DFT results

| Formula | Symmetry | System | Functional | Remark | Result |
|---|---|---|---|---|---|
| Cu2O(111) surface without adsorbates | - | reaction HfCl4 → HfCl3* + Cl* (dissociative adsorption), slab model with a 1.24 nm² lateral cell | r2SCAN+rVV10 | this method missed its lab check on barriers; the reference surface relaxed to a lower form | activation barrier from the adsorbed state 0.30 eV; TS energy vs. separated reactants -3.03 eV; energy barrier of the reverse step 0.28 eV; max(E_j − E_i) over all states i and later states j of the reaction path 0.30 eV |
| amorphous In-Ga-Zn oxide (In:Ga:Zn = 2:2:1) | - | In atom (with a share of the trapped electrons; neighbours O at 2.17, 2.18, 2.20, 2.29 and 2.34 Å; nearest metal In at 2.83 Å; 4.95 Å from the defect) at interstitial H (charge -1; as a hydroxyl; nearest metals Ga at 2.4 Å, Zn at 2.4 Å, Ga at 2.6 Å, In at 2.8 Å and Zn at 2.9 Å) | r2SCAN | such values missed their lab check, which had only other elements; a learned potential made the glass; it may ionize in a larger cell; metals trap two of the electrons, and in HSE06 such forms are almost never as stable as charge +1 | ¹¹⁵In NMR quadrupolar coupling parameter C_Q 181 MHz; EFG tensor asymmetry 0.16 |
| beta-Ga2O3 | C2/m | interstitial Cu, charge +1 | r2SCAN | - | minimum principal value of the onsite force-constant tensor Φ_ii of the copper atom 2.0 eV/Å²; on-site IFC of Cu (intermediate axis) 6.4 eV/Å²; on-site IFC of Cu (stiffest axis) 37.4 eV/Å² |
| reaction Ru(C6H6)(chd)* → Ru(chd)* + C6H6* on Al-terminated RuAl(100) | - | chd: 1,3-cyclohexadiene | RPBE//rev-vdW-DF2 | only an estimate, as no saddle converged | E_a,app (from the gas-phase reactant) 1.85 eV |
| wz-GaN:Ca,Sn with 8.33% Ca and 8.33% Sn as percentages of all cation sites | - | zero external stress, random alloy modelled by one Ga40Ca4Sn4N48 SQS, no domain walls | r2SCAN+rVV10 | not checked against measurements | stiffness tensor element c11 307 GPa; stiffness tensor element c12 127 GPa; stiffness tensor element c13 103 GPa; stiffness tensor element c33 318 GPa; stiffness tensor element c44 80 GPa |
| uptake of Cl⁻ and H⁺ by [Hf(OH)6]²⁻ in water to form [HfCl(OH)5]²⁻ with loss of H2O | - | - | DLPNO-CCSD(T)/CBS//B3LYP-D4 plus ωB97M-V/SMD solvation with no outer waters and a literature proton hydration energy | not checked against measurements, and ωB97M-V/SMD's mean absolute error on binding constants is 8.1 log units | log K_eq at 25 °C 16.2 |
| gaseous AlMe2(NEtMe) | - | name: (ethylmethylamido)dimethylaluminium | ωB97M-V//ωB97X-D3(BJ) | not checked against measurements | adiabatic ionization energy (AIE) 7.59 eV |
| a (001) superlattice of perovskite SrTiO3 and BaZrO3 | - | 3 and 1 cation planes in turn, stress-free, space group Pc | DD-PBE0 on r2SCAN+rVV10 geometries | not checked against measurements | calculated bandgap energy 3.96 eV |
| aqueous cleavage of the Ga-O bond of Ga(OH)2(H2O)-OGa(OH)2(H2O) (a cluster model of Ga2O3) by oxalic acid | - | explicit solvation by 3 extra H2O, etchant conc. 1 M, alternate mechanism to the lowest found, via initial addition of the new ligand to the metal | LC-ωPBE-D3(BJ)/SMD//B3LYP-D4 | this method missed its lab check; rough, as a constrained structure stands in for a saddle; the metal has fewer neighbors than in many solids, so may react far more easily than its film; the metal may hold too few waters; ωB97M-V's barriers on metals are below measured ones; forms with a further bridge, which can be much lower, were left out | effective activation Gibbs energy at 25 °C (maximum rise above the lowest preceding minimum, reactants included) 57.3 kJ mol⁻¹ |
| one adsorbed Cl atom on an Ag(111) substrate | - | - | PBEsol | the same calculation in r2SCAN+rVV10 missed its lab check on barriers | hopping diffusion barrier E_hop along the lowest-barrier direction 0.081 eV |
| a free-standing (101) film of 6 cation layers cut from polar orthorhombic (Pca21) HfO2 | - | polar axis c, with 3 H2O taken up on each face and 1 × (H⁺ taken off on the positive face and H⁺ added on the negative face) per 36 Å² cell | HSE06 on r2SCAN+rVV10 geometries | not checked against measurements; sensitive to the arrangement of H | electron potential energy in vacuum outside the positive polar surface minus that outside the negative one -0.13 eV; Δ(E_vac − E_VBM) relative to the bare film (bulk VBM, mean of the two faces) -1.25 eV |
| Ga in place of one Ru atom in the top plane of the stepped Ru(10-15) surface | - | - | BEEF-vdW on rescaled rev-vdW-DF2 geometries | the same calculation in rev-vdW-DF2 missed its lab check on pure metals | substitutional incorporation energy (Ga source: gaseous GaH3 minus 3/2 H2, Ru sink: crystalline Ru) -3.20 eV; E_segr from a like site at 3.9 Å depth to this site (negative if exothermic) -1.70 eV |
| isolated Mg⁰–Al⁰ atom pair | - | lowest state found, impact parameter b = 0, vs. E_cm | scalar-relativistic CCSD(T) | not checked against measurements | distance of closest approach at 1000 eV 0.3558 Å; distance of closest approach at 3000 eV 0.2187 Å |
| the gas-phase abstraction TiF4 + SiH3 → TiF3 + SiH3F | - | - | ωB97X-D3(BJ) | - | Hirshfeld charge of Ti in the first product 0.78 e; new Si–F bond length in the second product 1.61 Å; Mayer bond order of the new Si-F bond in the second product 1.06; q_Hirshfeld(Si) in product 2 0.43 e |
| 4H-carborundum | - | point defect Cl_C, 4H polytype, charge +3, on the C site with 4 Si at 1.89 Å, atom: Si with 3 C at 1.82 Å and 1 Cl at 2.38 Å, 2.4 Å from the defect | r2SCAN | - | ground-state Bader charge of Si 2.71 e; Si Bader charge variation ΔQ with respect to the perfect lattice -0.03 e |
| N on O's site in amorphous Ga-Zn oxide (Ga:Zn = 1:1) | - | at an O site originally bonded to Ga at 1.92 Å, Ga at 1.96 Å, Zn at 2.00 Å, Zn at 2.21 Å, Fermi level at the conduction band minimum, against ½N2 and ½O2 | r2SCAN | a learned potential made the glass; not checked against measurements, and a related check on crystals missed; one site in one model; the holes would rather be in the valence band | E_form, charge state +1 6.54 eV |
| low-density a-InGaZnO4 (ρ = 5.53 g/cm³) | - | O atom (bonded to 2 In, 1 Ga and 1 Zn; 3.81 Å from the defect) at an O vacancy holding one H (charge -1; as H on metal; the missing O was bonded to 3 In and 1 Ga; nearest metals Zn at 1.4 Å, In at 1.8 Å, In at 2.3 Å, Ga at 3.0 Å and Ga at 3.5 Å) | r2SCAN | not checked against measurements; a learned potential made the glass; metals trap two of the electrons, and in HSE06 such forms are almost never as stable as charge +1; includes a lasting rearrangement of the glass; without the cell's charged background, about 0.2 eV higher per unit of positive charge; with the core hole its sign may differ | initial-state chemical shift of the O 1s binding energy from its mean in the defect-free film 0.36 eV; ΔE_B(O 1s, initial state) with respect to the same site in the defect-free cell 0.14 eV |
| PhSH adsorbed on α-cristobalite SiO2(101) with 4.9 single silanols per nm² | - | molecular adsorbate, areal density 0.61 nm⁻² | r2SCAN+rVV10 | this method missed its lab check | adsorbate binding energy E_b (more negative = stronger binding) -0.72 eV |
| indium zinc oxide (amorphous, 5 In per 1 Zn) | - | 60 In atoms, pristine, quenched model 1 | r2SCAN with semicore states | such values missed their lab check, which had only other elements; a learned potential made the glass | site-averaged absolute value of C_Q for ¹¹⁵In (all In sites) 226 MHz; mean absolute value of C_Q (e²qQ/h) for ¹¹⁵In in the 3 InO4 polyhedra 233 MHz; mean absolute value of C_Q (e²qQ/h) for ¹¹⁵In in the 19 InO5 polyhedra 247 MHz; mean absolute value of C_Q (e²qQ/h) for ¹¹⁵In in the 38 InO6 polyhedra 216 MHz |
| elemental silicon-I | - | B_Si–Fe_i complex, charge-state-specific ground-state geometry | HSE06 | a charge isn't stable at this strain | formation energy relative to the unstrained crystal at -2% biaxial strain in the (001) plane, most stable orientation, defect charge +1, Fermi energy at the valence band edge -65 meV; formation energy relative to the unstrained crystal at +2% biaxial strain in the (001) plane, most stable orientation, defect charge +1, Fermi energy at the valence band edge 297 meV |
| gas-phase reaction BMe(OH)2 → BMe(OH) + OH | - | - | r2SCAN-D4//PBE0-D3(BJ) | not checked against measurements | enthalpy of bond dissociation at 298 K 591.6 kJ mol⁻¹ |
| interface formed by joining the bcc molybdenum (110) and C49 HfSi2 (001) surfaces | - | listed bottom to top, common cell with 12:3 surface unit cells, peak strain 2.9%, successive crystals' close-packed directions rotated 17° | PBEsol + Landauer transport | the same calculation in r2SCAN missed its lab check on sharp joins of pure metals; an idealized interface; may not be converged | specific resistance (resistance × area) 3.06 fΩ m²; mean reflection coefficient for electrons arriving from the bottom Mo layer 82.3 %; mean backscattering probability for electrons from the upper HfSi2 50.4 %; areal Landauer conductance 0.2170 ×10¹⁵ S/m² |
| HF2⁻-induced Si–Si cleavage of SiH2(SiH3)-SiH3 in water (cluster model for Si) | - | 3 added explicit waters, c(etchant) = 1 mol/L, along the associative path | LC-ωPBE-D3(BJ)/SMD//B3LYP-D4 | this method missed its lab check; the change with temperature is unreliable; rough, as its top isn't a saddle | log10(k_Eyring/s⁻¹) per bond at 80 °C with 1 mol/L etchant -7.4 |
| β-trisilicon tetranitride | - | Hf_Si–P_Si complex, charge -1, C1 but nearly Cs symmetry, local vibrational mode: the only one, mostly of atoms other than the defect's P, in a phonon gap | r2SCAN | its lab check passed, but had no case like this; the structure may be metastable in r2SCAN | isotopic shift in harmonic frequency on replacing ¹⁴N with ¹⁵N at a site 1.70 Å from the defect's P -6.7 cm⁻¹ |
| alpha-Al2O3 | R-3c | Ru on Al's site, net spin 1 μB at charge -2 and 2 μB at charge -3, in a metastable form at charge -2 | DD-r2SCAN | one charge is never the lowest (negative U); such values missed their lab check | PL FWHM (0 K, hole capture, initial charge -3) 0.63 eV |
| isolated K⁰–Ga⁰ atom pair | - | lowest state found, referenced to the free atoms | scalar-relativistic ωB97M-V | not checked against measurements | two-body interaction energy at 1.1 Å separation 65.15 eV; two-body interaction energy at 1.2 Å separation 44.20 eV; two-body interaction energy at 1.3 Å separation 30.22 eV; two-body interaction energy at 1.4 Å separation 20.92 eV; two-body interaction energy at 1.5 Å separation 14.68 eV; two-body interaction energy at 1.6 Å separation 10.45 eV |
| gaseous VOBr⁻ | - | quartet, anion of: bromooxovanadium | ωB97X-D3(BJ) | - | Hirshfeld charge of the vanadium atom -0.04 e; Hirshfeld charge of the oxygen atom -0.53 e; Hirshfeld charge of the bromine atom -0.43 e; Hirshfeld N_α − N_β for the V atom 3.04; Hirshfeld N_α − N_β for the O atom -0.09; Hirshfeld N_α − N_β for the Br atom 0.05 |
| titanium disilicide (TiSi2) | Cmcm, No. 63 | point defect Si_i | LAK + defect scattering theory | not checked against measurements; may not be converged with the cell's size; another form has nearly the same energy | Δρ_0,avg/c in the dilute limit 34.4 μΩ cm per at.% |
| the transition state of the gas-phase silylation WOCl4 + SiH4 → WO(SiH3)Cl3 + HCl | - | singlet path | ωB97X-V | - | bond-breaking W···Cl distance 2.70 Å; Mayer bond order for the W-Cl bond being cleaved 0.50; bond-breaking H···Si distance 1.80 Å; Mayer bond order for the H-Si bond being cleaved 0.32; d(W–Si) of the forming bond 2.82 Å; Mayer bond order (MBO) of the W–Si bond being formed 0.56 |
| Si0.5Ge0.5(100)-(2×1) at 1 ML H coverage (one H on each dimer atom) | - | gain peak (mostly the Ge-H stretch of GeH bonded to two Ge and Si) in the infrared difference spectrum (after less before, reacting groups only, field normal to the surface, 20 cm-1 line width) of the step Si-H* + Hf(NMe2)4 → Si-Hf(NMe2)3* + HNMe2, computational cell 1.2 nm² in area | r2SCAN+rVV10 | one random arrangement of the alloy; the product may have lower forms | ω_harm 2020 cm⁻¹ |
| Ga8Ir3Lu3 | Immm, No. 71 | relaxed using the r2SCAN functional, a the shortest axis and c the longest | LAK | - | ρλ along the a axis at constant λ 16.3 ×10⁻¹⁶ Ω m²; ρ₀λ product along b (constant mean free path approximation) 20.0 ×10⁻¹⁶ Ω m²; c-axis ρ₀λ figure of merit in the constant-mean-free-path approximation 33.6 ×10⁻¹⁶ Ω m²; ρλ (constant λ, from direction-averaged σ) 21.3 ×10⁻¹⁶ Ω m² |
| the gas-phase ion-pair formation e⁻ + CO2 → CO⁺ + O⁻ + e⁻ | - | - | B2GP-PLYP-D3(BJ)//ωB97X-D3(BJ) | not checked against measurements | thermochemical threshold E_th(0 K) 18.13 eV |